Computed values

La2Rh (P-3m1, no. 164) was studied in SCAN, where its formation enthalpy equals -0.63 eV atom⁻¹.